First-principles data

PBEsol ΔSCF on r²SCAN+rVV10 geometries run on a-HfO2 with F coverage of 6.7 nm⁻², surface Hf atom (bonded to 5 O and F, and to Br of the adsorbate; 3.2 Å below the adsorbate-free surface's top heavy atom) beside reacted HBr (split into Br (on Hf) and H (on O)), coverage = 0.84/nm2 (remark: its lab check passed, but had no case like this; one small patch, and a learned potential made the glass; the surface is metastable, as it has a lower form; other products may be lower; less sure for a transition metal in a compound) finished: core-level Hf 4f7/2 binding-energy shift (relative to the substrate's own line) = 0.45 eV
HSE06 ΔSCF on r²SCAN+rVV10 geometries run on hydroxylated (0001) surface of α-Al2O3 with a bridging OH density of 15.3 nm⁻², Hf atom (in a molecule with no bond to the surface; bonded to 4 O) of intact adsorbed Hf(OtBu)4, coverage = 0.73/nm2 (remark: not checked against measurements; less sure for a transition metal in a compound) finished: core-level Hf 4f7/2 binding-energy shift (relative to Hf bonded to 4 O in gaseous Hf(OtBu)4) = -0.51 eV
PBEsol ΔSCF on r²SCAN+rVV10 geometries run on TiN(111) with a mixed O/OH termination (O:OH = 2:1) filling all sites of the next N layer, Hf atom (in C11H24HfN3, which has no bond to the surface; bonded to 3 N and 5 C) of reacted HfCp(NMe2)3 (turned into C11H24HfN3 (with H from the slab, with no bond to the surface)), coverage = 0.62/nm2 (remark: not checked against measurements; an idealized termination; other products may be lower; a charge-transfer final state, so the main line may lie higher; less sure for a transition metal in a compound) finished: core-level Hf 4f7/2 binding-energy shift (relative to Hf bonded to 3 N and 5 C in gaseous HfCp(NMe2)3, after adding the adsorbate-free surface's work function) = -0.28 eV